We ran PET-OMAD-S (machine-learned potential) on trigonal Ga6N5P [P3m1, No. 156] and found that its elastic constant C44 is 73.97 GPa.

We ran r²SCAN on cubic CdV2O6 [Fm-3m, No. 225] and found that its energy of formation is -2.07 eV/atom.

When Mn3Si [Pm-3m] is calculated with PBEsol, the density is 7.230 g/cm³, the mean distance to the nearest neighbour is 2.502 Å, the lattice constant a is 3.538 Å and the mean distance from the Mn site to its 12 nearest neighbours is 2.502 Å. In experiments on Mn3Si (cubic, Fm-3m), the density is 6.6 g/cm³.

We ran PET-OMat-S (machine-learned potential) on NiSnNb2O8 [C2/m] (+0.5% biaxial strain in the (001) plane) and found that its volume is 14.3 Å³/atom.

We ran rev-vdW-DF2 on trigonal InGe2SbTe5 [P3m1, No. 156] and found that its density is 6.361 g/cm³, its mean distance to the nearest neighbour is 2.969 Å, its lattice constant a is 4.271 Å, its lattice constant c is 16.85 Å and its mean distance from the In site to its 6 nearest neighbours is 3.029 Å. Experiment gives InGe2SbTe5 (trigonal, P-3m1) a density of 6.4356 g/cm³ (X-ray density from lattice parameters).

When tetragonal In2AlP3 [I-4m2, No. 119] is calculated with PBEsol+D3, the mean electron mass is 0.09 m_e.

When rhombohedral Al4PAs2Sb [R3m, No. 160] (+1% [0001] uniaxial strain, lateral dimensions fixed) is calculated with B3LYP, the calculated band gap is 1.69 eV.

When tetragonal Ba2FeNbO6 [P4/mmm, No. 123] (input structure: Amm2 (No. 38)) is calculated with r²SCAN, the calculated band gap is 0.00 eV.